First-principles data

## aq. HO2⁻ oxidation of SiH3-GeH3 (Si-Ge bond, cluster model for SiGe), stepwise oxidation mechanism, 3 additional explicit waters, etchant concentration 1 mol/L
ωB97M-V/C-PCM//B3LYP-D4 results
remark: this method missed its lab check
Gibbs free energy of association of the separated reactants into the reactant complex at 25 °C: 25.5 kJ/mol
activation free energy from the separated reactants to the first transition state (Si–O bond formation) at 25 °C: 30.2 kJ/mol
Gibbs free energy of the intermediate (adduct) relative to the separated reactants at 25 °C: 2.1 kJ/mol
relative free energy ΔG of transition state 2 (Ge–O formation with rupture of Si–Ge and O–O) at 25 °C with the separated reactants taken as zero: 40.4 kJ/mol
Gibbs free energy of the product complex relative to the separated reactants at 25 °C: -422.9 kJ/mol

## HF-assisted Ge–F bond hydrolysis in aqueous [GeF4-F]⁻, 3 additional explicit H₂O, etchant at 1 mol L⁻¹, associative reaction path
LC-ωPBE-D3(BJ)/SMD//B3LYP-D4 results
remark: this method missed its lab check
Gibbs free energy of association of the separated reactants into the reactant complex at 25 °C: 31.1 kJ/mol
activation free energy from the separated reactants to the first transition state (Ge–O bond formation) at 25 °C: 38.9 kJ/mol
Gibbs free energy of the intermediate (adduct) relative to the separated reactants at 25 °C: -13.5 kJ/mol
free energy at 25 °C of the transition state TS2 for Ge–F cleavage with 4-fold H transfer relative to the reactants at infinite separation: 49.0 kJ/mol
Gibbs free energy of the product complex relative to the separated reactants at 25 °C: 32.8 kJ/mol

## the aqueous cleavage of the Ga-Sb bond of Ga(OH)2(H2O)-SbH2 (a cluster model of GaSb) by OH⁻, 3 further explicit waters, etchant at 1 mol/L, hydrolysis
LC-ωPBE-D3(BJ)/SMD//B3LYP-D4 results
remark: this method missed its lab check; includes the metal's uptake of water; the metal may hold too few waters
Gibbs free energy of association of the separated reactants into the reactant complex at 25 °C: -43.8 kJ/mol
Gibbs free energy of the first transition state (Ga-O bond formation and Ga-Sb bond cleavage) relative to the separated reactants at 25 °C: 34.9 kJ/mol
Gibbs energy of the intermediate relative to the separated reactants (with the bond broken and no new group other than water on the metal, 25 °C): 17.8 kJ/mol
ΔG(separated reactants → TS2) at 25 °C (H transfer): 28.9 kJ/mol
Gibbs free energy of the product complex relative to the separated reactants at 25 °C: -44.0 kJ/mol

## aqueous-phase reaction of HF2⁻ with Si(SiH3)(OH)F-SiH3 (Si cluster model) that breaks the Si-Si bond, 3 additional explicit H₂O, etchant at 1 mol L⁻¹, associative reaction path
DLPNO-CCSD(T)/CBS//B3LYP-D4 plus ωB97M-V/SMD solvation results
remark: this method missed its lab check
Gibbs free energy of association of the separated reactants into the reactant complex at 25 °C: 19.9 kJ/mol
free energy of TS1 (Si–F formation with H transfer) relative to the isolated reactants at 25 °C: 34.4 kJ/mol
ΔG of the first intermediate (adduct) vs. separated reactants at 25 °C: 12.5 kJ/mol
ΔG(TS2, Si–Si cleavage) vs. separated reactants at 25 °C: 61.9 kJ/mol
relative Gibbs energy ΔG of INT2 (bond cleaved, incoming group bound to the central atom, 25 °C, separated reactants as zero): 50.2 kJ/mol
free energy at 25 °C of the third activated complex (2 hydrogen transfers) with the separated reactants taken as zero: 57.1 kJ/mol

## the aqueous cleavage of the Ge-O bond of Ge(OH)3-OGeH3 (a cluster model of GeO2) by HF, 3 further explicit waters, etchant at 1 mol/L, associative path
LC-ωPBE-D3(BJ)/SMD//B3LYP-D4 results
remark: this method missed its lab check
Gibbs free energy of association of the separated reactants into the reactant complex at 25 °C: 17.2 kJ/mol
Gibbs free energy of the first transition state (Ge-F bond formation and 2 H transfers) relative to the separated reactants at 25 °C: 46.7 kJ/mol
ΔG of the first intermediate (adduct) vs. separated reactants at 25 °C: 23.6 kJ/mol
ΔG(separated reactants → adduct Int2) at 25 °C: 13.5 kJ/mol
Gibbs free energy change from the isolated reactants to transition state 3 (germanium–oxygen bond scission) at 25 °C: 29.8 kJ/mol
Gibbs free energy of the product complex relative to the separated reactants at 25 °C: 21.7 kJ/mol

## Ge-Si bond breaking by OH⁻(aq) in SiGe modeled as a GeH(GeH3)2-SiH3 cluster, adduct-free direct pathway, 1 M etchant, 3 added explicit waters
ωB97M-V/SMD//B3LYP-D4 results
remark: this method missed its lab check
Gibbs free energy of association of the separated reactants into the reactant complex at 25 °C: 32.4 kJ/mol
Gibbs free energy of the intermediate (bond cleaved, new group on the central atom) relative to the separated reactants at 25 °C: 109.6 kJ/mol
ΔG(separated reactants → TS2) at 25 °C (H transfer): 124.8 kJ/mol
Gibbs free energy of the product complex relative to the separated reactants at 25 °C: 28.1 kJ/mol

## aqueous cleavage of the As-O bond of As(OH)2-OAs(OH)2 (a cluster model of the native oxide of a III-V compound of As) by OH⁻, 3 additional explicit H₂O, etchant at 1 mol L⁻¹, associative reaction path
r2SCAN-D4/SMD//B3LYP-D4 results
remark: this method missed its lab check
Gibbs free energy of association of the separated reactants into the reactant complex at 25 °C: -18.8 kJ/mol
activation free energy from the separated reactants to the first transition state (As–O bond formation) at 25 °C: 27.4 kJ/mol
Gibbs free energy of the intermediate (adduct) relative to the separated reactants at 25 °C: 21.5 kJ/mol
Gibbs energy at 25 °C of the second transition state, where the arsenic–oxygen bond breaks, referenced to infinitely separated reactants: 38.9 kJ/mol
Gibbs free energy of the product complex relative to the separated reactants at 25 °C: -20.9 kJ/mol

## aqueous Si-O scission with H2O2 as the etching species (no O-O cleavage, Si(OH)3-OSiH3 cluster for SiO2), 3 additional explicit H₂O, etchant at 1 mol L⁻¹, associative reaction path
r2SCAN-D4/SMD//B3LYP-D4 results
remark: this method missed its lab check
Gibbs free energy of association of the separated reactants into the reactant complex at 25 °C: 12.5 kJ/mol
Gibbs free energy of the intermediate (adduct) relative to the separated reactants at 25 °C: 63.4 kJ/mol
G_rel of transition state 2 (H transfer and Si–O bond rupture, 25 °C, zero at the isolated reactants): 85.5 kJ/mol
Gibbs free energy of the product complex relative to the separated reactants at 25 °C: 36.8 kJ/mol